Computed values

Calculations on the aqueous oxidation of the Si-Si bond of SiH3-SiH3 (a cluster model of silicon) by H2O2 with H3O⁺ (3 further explicit waters, etchant at 1 mol/L, its parts already together, one-step oxidation) with ωB97M-V/SMD//B3LYP-D4 (remark: this method missed its lab check) yield a log10(k_Eyring/s⁻¹) per bond at 25 °C with 1 mol/L pre-associated etchant of -10.4.
Calculations on the oxidation by aqueous H2O2 plus HF of the Si-Si back bond of Si(OH)2-Si on an edge of an H-capped Si10 cluster ((100) model) (multi-step oxidation pathway, 3 extra explicit waters, 1 mol L⁻¹ pre-associated etchant) with PBE0-D3(BJ)/SMD//B3LYP-D4 (remark: this method missed its lab check; the change with temperature is unreliable) yield a log10(k_Eyring/s⁻¹) per bond at 80 °C with 1 mol/L pre-associated etchant of 0.5.
With ωB97M-V/C-PCM//B3LYP-D4, we obtain for Hf–O bond cleavage in Hf(OH)3-OHf(OH)3 (a cluster model of HfO2) by OH⁻ in aqueous solution (hydrolysis in 1 M etchant with 4 extra explicit solvent waters) (remark: this method missed its lab check; the change with temperature is unreliable; the metal has fewer neighbors than in many solids, so may react far more easily than its film; the metal may hold too few waters; ωB97M-V's barriers on metals are below measured ones; forms with a further bridge, which can be much lower, were left out) a log10 of the Eyring rate constant per bond (s⁻¹) at 80 °C and 1 M etchant of 4.8.
Calculations on the aqueous oxidation of the Si-Si bond of SiH(OSiH3)2-SiH3 (a cluster model of silicon's native oxide) by H2O2 with NH3 (3 further explicit waters, etchant at 1 mol/L, its parts already together, multistep oxidation) with r²SCAN-D4/SMD//B3LYP-D4 (remark: this method missed its lab check; the change with temperature is unreliable; rough, as its top isn't a saddle) yield a log10(k_Eyring/s⁻¹) per bond at 80 °C with 1 mol/L pre-associated etchant of 3.8.
Calculations on the cleavage of the Si–N bond in the silicon nitride model cluster Si(NH2)(OH)2-N(SiH3)2 by aqueous OH⁻ in the presence of N(CH3)4⁺ (associative reaction path, 1 M etchant as a preformed complex, 3 added explicit waters) with ωB97M-V/C-PCM//B3LYP-D4 (remark: this method missed its lab check; the change with temperature is unreliable; ωB97M-V's Si-N barriers are far below those from measured etch rates) yield a log10(k_Eyring/s⁻¹) per bond at 80 °C with 1 mol/L pre-associated etchant of 3.6.
With r²SCAN-D4/SMD//B3LYP-D4, we obtain for Zr–O bond cleavage by F⁻ in the zirconium silicate cluster model Zr(OSiH3)2(OH)-OSiH3 in aqueous solution (microsolvated by 3 extra waters, 1 mol/L etchant, metal binds the entering ligand first) (remark: this method missed its lab check; the change with temperature is unreliable; the metal has fewer neighbors than in many solids, so may react far more easily than its film; the metal may hold too few waters; ωB97M-V's barriers on metals are below measured ones; forms with a further bridge, which can be much lower, were left out) a log10 of the Eyring rate constant per bond (s⁻¹) at 80 °C and 1 M etchant of 5.2.
With LC-ωPBE-D3(BJ)/SMD//B3LYP-D4, we obtain for the aqueous cleavage of the Ge-O bond of Ge(GeH3)3-OGeH3 (a cluster model of germanium's native oxide) by F⁻ (3 added explicit waters, c(etchant) = 1 mol/L, along the associative path) (remark: this method missed its lab check; the change with temperature is unreliable; rough, as its top isn't a saddle) a log10 of the Eyring rate constant per bond (s⁻¹) at 80 °C and 1 M etchant of -2.2.
With LC-ωPBE-D3(BJ)/SMD//B3LYP-D4, we obtain for the aqueous oxidation of the Ge-Ge bond of GeH2(GeH3)-GeH3 (a cluster model of germanium) by H2O2 (6 further explicit waters, etchant at 1 mol/L, one-step oxidation) (remark: this method missed its lab check; the change with temperature is unreliable; ωB97M-V's barriers for Ge and SiGe are far above those from measured etch rates) a log10 of the Eyring rate constant per bond (s⁻¹) at 80 °C and 1 M etchant of -18.8.
With LC-ωPBE-D3(BJ)/SMD//B3LYP-D4, we obtain for SiGe oxide etching by HF2⁻(aq) (cluster Ge(OH)3-OSiH3, Ge-O bond broken) (etchant at 1 mol/L, no additional explicit waters, associative path) (remark: this method missed its lab check; the change with temperature is unreliable; with so few waters the barrier may be far off) a log10 of the Eyring rate constant per bond (s⁻¹) at 80 °C and 1 M etchant of 6.9.
With ωB97M-V/C-PCM//B3LYP-D4, we obtain for the wet-etch step in which aqueous HF2⁻ breaks the Si-H bond of the silicon model cluster Si(SiH3)3-H (+1 explicit H2O, [etchant] = 1 M, associative route) (remark: this method missed its lab check; the change with temperature is unreliable; rough, as its top isn't a saddle; with so few waters the barrier may be far off) a log10 of the Eyring rate constant per bond (s⁻¹) at 80 °C and 1 M etchant of -2.1.
With DLPNO-CCSD(T)/CBS//B3LYP-D4 plus ωB97M-V/SMD solvation, we obtain for the aqueous-phase HCl attack that cleaves the Al–O bond of the Al-silicate model cluster Al(OH)2(H2O)-OSi(OH)3 (3 more waters included explicitly, 1 mol dm⁻³ etchant with its components already associated, metal first takes up the new ligand) (remark: this method missed its lab check; the change with temperature is unreliable; the metal has fewer neighbors than in many solids, so may react far more easily than its film; the metal may hold too few waters; ωB97M-V's barriers on metals are below measured ones; forms with a further bridge, which can be much lower, were left out) a log10(k_Eyring/s⁻¹) per bond at 80 °C with 1 mol/L pre-associated etchant of 3.5.
Calculations on the attack of HF(aq) that breaks the Si–N bond of Si(NH2)3-NH2 (a cluster representing silicon nitride) (2 added explicit waters, c(etchant) = 1 mol/L, along the associative path) with ωB97M-V/C-PCM//B3LYP-D4 (remark: this method missed its lab check; the change with temperature is unreliable; ωB97M-V's Si-N barriers are far below those from measured etch rates) yield a log10 of the Eyring rate constant per bond (s⁻¹) at 80 °C and 1 M etchant of 9.0.
With PBE0-D3(BJ)/SMD//B3LYP-D4, we obtain for the aqueous cleavage of the B-O bond of B(OH)2-OSi(OH)3 (a cluster model of borosilicate glass) by H3PO4 (no further explicit waters, etchant at 1 mol/L, associative path) (remark: this method missed its lab check; the change with temperature is unreliable) a log10 of the Eyring rate constant per bond (s⁻¹) at 80 °C and 1 M etchant of 4.0 and a log10 of the Eyring rate constant per bond (s⁻¹) at 160 °C and 1 M etchant of 3.9.
With PBE0-D3(BJ)/SMD//B3LYP-D4, we obtain for the aqueous cleavage of the Si-O bond of Si(CH3)(OH)2-OSiH3 (a cluster model of a low-k organosilicate) by water (4 further explicit waters, in pure water, associative path) (remark: this method missed its lab check; the change with temperature is unreliable) a log10 of the per-bond transition state theory rate in s⁻¹ at 80 °C in pure H2O of -3.5 and a log10 of the per-bond transition state theory rate in s⁻¹ at 160 °C in pure H2O of -2.4.
Calculations on aqueous-phase scission of the yttrium–oxygen bond in YF2(H2O)-OY(OH)2(H2O) (a molecular model for Y2O3) by HF (microsolvated by 3 extra waters, 1 mol/L etchant, metal binds the entering ligand first) with LC-ωPBE-D3(BJ)/SMD//B3LYP-D4 (remark: this method missed its lab check; the change with temperature is unreliable; the metal has fewer neighbors than in many solids, so may react far more easily than its film; the metal may hold too few waters; ωB97M-V's barriers on metals are below measured ones; forms with a further bridge, which can be much lower, were left out) yield a log10 of the Eyring rate constant per bond (s⁻¹) at 80 °C and 1 M etchant of 8.7.
With PBE0-D3(BJ)/SMD//B3LYP-D4, we obtain for the aqueous oxidation of the Si-Si bond of Si(OH)3-Si(SiH3)3 (a cluster model of silicon) by H2O2 (3 further explicit waters, etchant at 1 mol/L, multistep oxidation) (remark: this method missed its lab check; the change with temperature is unreliable) a log10 of the Eyring rate constant per bond (s⁻¹) at 80 °C and 1 M etchant of -0.8.
With DLPNO-CCSD(T)/CBS//B3LYP-D4 plus ωB97M-V/SMD solvation, we obtain for the F⁻-mediated scission of Si-N in SiF2-NH of ring SiF2NH(SiH2NH) (cluster model for silicon nitride) in water (3 added explicit waters, c(etchant) = 1 mol/L, along the associative path) (remark: this method missed its lab check; the change with temperature is unreliable; ωB97M-V's Si-N barriers are far below those from measured etch rates) a log10 of the Eyring rate constant per bond (s⁻¹) at 80 °C and 1 M etchant of 6.4.
Calculations on aqueous-phase scission of the indium–oxygen bond in In(OH)2(H2O)-OIn(OH)2(H2O) (a molecular model for In2O3) by H2SO4 (3 more waters included explicitly, 1 mol dm⁻³ etchant with its components already associated, metal first takes up the new ligand) with ωB97M-V/C-PCM//B3LYP-D4 (remark: this method missed its lab check; the change with temperature is unreliable; the metal has fewer neighbors than in many solids, so may react far more easily than its film; the metal may hold too few waters; ωB97M-V's barriers on metals are below measured ones; forms with a further bridge, which can be much lower, were left out) yield a log10(k_Eyring/s⁻¹) per bond at 80 °C with 1 mol/L pre-associated etchant of 5.3 and a log10(k_Eyring/s⁻¹) per bond at 160 °C with 1 mol/L pre-associated etchant of 6.7.
With LC-ωPBE-D3(BJ)/SMD//B3LYP-D4, we obtain for the wet-etch step in which water, helped by NH3, breaks the Si-Si bond of Si(OH)2-Si on an edge of a ten-atom silicon cluster terminated by H (cluster model of the (100) Si face) (3 added explicit waters, c(etchant) = 1 mol/L, along the associative path) (remark: this method missed its lab check; the change with temperature is unreliable) a log10 of the Eyring rate constant per bond (s⁻¹) at 80 °C and 1 M etchant of 3.7.
Calculations on the HF-promoted hydrolytic cleavage of the B–F bond in the [BF3-F]⁻ anion in water (adduct-free direct pathway, 1 M etchant, 3 added explicit waters) with PBE0-D3(BJ)/SMD//B3LYP-D4 (remark: this method missed its lab check; the change with temperature is unreliable) yield a log10 of the Eyring rate constant per bond (s⁻¹) at 80 °C and 1 M etchant of -10.0.
Calculations on the Si-Si bond oxidation of SiH3-SiH3 (silicon cluster model) by H2SO5 in aqueous solution (one-step oxidation mechanism, with 3 additional explicit waters, etchant as a preformed complex at 1 M) with DLPNO-CCSD(T)/CBS//B3LYP-D4 plus ωB97M-V/SMD solvation (remark: this method missed its lab check; another saddle is lower in this method) yield a log10(k_Eyring/s⁻¹) per bond at 25 °C with 1 mol/L pre-associated etchant of -10.2.
Calculations on the aqueous oxidation of the Si-Si bond of Si(OH)3-Si(OH)3 (a cluster model of silicon) by peracetic acid (multistep oxidation in 1 M etchant with 3 extra explicit solvent waters) with PBE0-D3(BJ)/SMD//B3LYP-D4 (remark: this method missed its lab check; the change with temperature is unreliable) yield a log10 of the Eyring rate constant per bond (s⁻¹) at 80 °C and 1 M etchant of -1.2.
Calculations on the cleavage of the Si–O bond of Si(OH)F2-OH by F⁻ in water (3 added explicit waters, c(etchant) = 1 mol/L, along the associative path) with r²SCAN-D4/SMD//B3LYP-D4 (remark: this method missed its lab check; the change with temperature is unreliable) yield a log10 of the Eyring rate constant per bond (s⁻¹) at 80 °C and 1 M etchant of 2.8.
With r²SCAN-D4/SMD//B3LYP-D4, we obtain for aqueous-phase scission of the molybdenum–oxygen bond in MoO2(OH)-OMoO2OH (a molecular model for MoO3) by HF (microsolvated by 6 extra waters, 1 mol/L etchant, metal binds the entering ligand first) (remark: this method missed its lab check; the change with temperature is unreliable; the metal has fewer neighbors than in many solids, so may react far more easily than its film; the metal may hold too few waters; ωB97M-V's barriers on metals are below measured ones; forms with a further bridge, which can be much lower, were left out) a log10 of the Eyring rate constant per bond (s⁻¹) at 80 °C and 1 M etchant of 7.0.